Simulation summary

InGaZnO4 [P2/m], diffusion of interstitial sulfur, with its cations ordered, path: the lowest for long-range travel along one line, charge +2 / DFT (PBEsol) (remark: not checked against measurements) / migration energy: 1.25 eV
atomic aluminum adsorbed on the Al-terminated (0001) surface of Zr4Al3 in the P6/mmm structure, bulk-truncated surface, most stable termination / RPBE (remark: the same calculation in r2SCAN missed its lab check on pure metals' adatoms; may include the magnetism of the slab's underside; uses lower magnetic states in which it wasn't relaxed) / migration energy: 0.54 eV / Q (E_f + Em) for the stoichiometric crystal at 300 °C: 1.91 eV
TaB2 [P6/mmm], diffusion of interstitial aluminum / RPBE on r2SCAN geometries (remark: not checked against measurements) / in-plane migration barrier, (001) plane: 3.04 eV / upper bound on the migration barrier for three-dimensional diffusion: 4.24 eV / formation energy of the highest transition state for Al migration, referenced to bulk Al: 10.82 eV / E_int − E_min, with E_int for the true interstitial and E_min for the lowest-energy form, on a host site: 2.73 eV / migration barrier for purely interstitial diffusion, without occupying a host lattice site: 1.13 eV
Os [P63/mmc], Si migration by the vacancy mechanism, on Os's site, paired with a vacancy of Os / DFT (r2SCAN) (remark: not checked against measurements) / in-plane migration barrier, (001) plane: 2.59 eV / upper bound on the migration barrier for three-dimensional diffusion: 2.63 eV / maximum saddle-point energy of the dopant-moving jumps, with the lowest dopant–vacancy pair as zero: 0.41 eV / binding energy of the solute–vacancy pair (positive values mean binding): 0.52 eV
CuAu-I ordered InGaAs2 [P-4m2], diffusion of interstitial aluminum, an ordered alloy, path: the lowest for long-range travel within one plane, charge +3 / hybrid DFT (HSE06) (remark: not checked against measurements) / migration energy: 1.24 eV / volume of migration, defined as +∂Em/∂p: -7.4 Å3 / ∂Em/∂ε_biax in the (001) plane, tensile strain positive: 43 meV/% / lowest slope of migration energy versus tensile strain among orientations, uniaxial stress along [100] (tetragonal axes): 16 meV/% / (∂Em/∂ε)_max over orientations, uniaxial stress along [100] in the tetragonal setting, tension positive: 26 meV/%
c-BN, diffusion of interstitial lithium, path: the lowest for long-range travel, charge +1 / hybrid DFT (HSE06) (remark: not checked against measurements) / migration energy: 1.82 eV / volume of migration, defined as +∂Em/∂p: 1.0 Å3 / ∂Em/∂ε_biax in the (001) plane, tensile strain positive: -40 meV/% / minimum strain derivative of the migration barrier over orientations, uniaxial stress along [110] (tensile strain positive): -75 meV/% / maximum strain derivative of the migration barrier over orientations, uniaxial stress along [110] (tensile strain positive): 35 meV/%
HfO2 [Pca21], diffusion of interstitial tin, path: the lowest for long-range travel along one line, charge 0 / hybrid DFT (HSE06) (remark: not checked against measurements) / migration energy: 1.61 eV
MoC [P-6m2], vacancy-assisted aluminum migration, substitutional on the Mo site, paired with V_Mo / optB86b-vdW on r2SCAN geometries (remark: not checked against measurements; activation energies built on it missed their lab check) / in-plane migration barrier, (001) plane: 2.68 eV / upper bound on the migration barrier for three-dimensional diffusion: 3.43 eV / maximum saddle-point energy of the dopant-moving jumps, with the lowest dopant–vacancy pair as zero: 0.99 eV
Ti2AlN [P63/mmc], Si migration by the interstitial mechanism / HSE06 on r2SCAN geometries (remark: not checked against measurements; a hybrid on so coarse a k-mesh is unreliable in a metal) / in-plane migration barrier, (001) plane: 0.41 eV
surface V_Zr on ZrSi(001) (CrB prototype, Si/Zr termination), bulk-truncated surface / RPBE (remark: the same calculation in r2SCAN missed its lab check on pure metals' adatoms; uses lower magnetic states in which it wasn't relaxed; this ideal face wouldn't be stable in equilibrium) / Em (∥ [100]): 2.21 eV / Arrhenius activation energy for diffusion (formation + migration) in direction [100], stoichiometric material at 300 °C: 2.77 eV
Nb vacancy on Al/Nb-terminated D022 Al3Nb(112), bulk-truncated surface / RPBE (remark: the same calculation in r2SCAN missed its lab check on pure metals' adatoms; a lower path may exist; uses lower magnetic states in which it wasn't relaxed) / Em (∥ [11-1]): 4.90 eV / Arrhenius activation energy for diffusion (formation + migration) in direction [11-1], stoichiometric material at 300 °C: 5.28 eV
3C-SiC [F-43m], diffusion of interstitial arsenic, path: the lowest for long-range travel, charge +1 / DFT (r2SCAN) (remark: a change of spin could lower the barrier; not checked against measurements) / migration energy: 3.42 eV
Al2La [Fd-3m], interstitial Al / DFT (PBEsol) (remark: the same calculation in r2SCAN missed its lab check on diffusion in compounds) / migration energy: 0.14 eV / diffusion activation energy Q, E_f + Em, stoichiometric composition at 300 °C: 3.42 eV
MoSi2 [I4/mmm], vacancy-assisted platinum migration, substitutional on the Mo site, paired with V_Mo / RPBE on r2SCAN geometries (remark: not checked against measurements; an upper bound; activation energies built on it missed their lab check) / in-plane migration barrier, (001) plane: 5.77 eV / upper bound on the migration barrier for three-dimensional diffusion: 6.58 eV / maximum saddle-point energy of the dopant-moving jumps, with the lowest dopant–vacancy pair as zero: 4.39 eV
cubic GaAs, diffusion of interstitial aluminum, path: the lowest for long-range travel, charge +3 / DFT (PBEsol) / migration energy: 0.83 eV
TiC [Fm-3m], diffusion of interstitial copper / PBEsol on r2SCAN geometries (remark: not checked against measurements) / migration barrier in all three dimensions: 2.24 eV / formation energy of the highest transition state for Cu migration, referenced to bulk Cu: 7.61 eV / E_int − E_min, with E_int for the true interstitial and E_min for the lowest-energy form, on a host site: 0.59 eV / migration barrier for purely interstitial diffusion, without occupying a host lattice site: 1.65 eV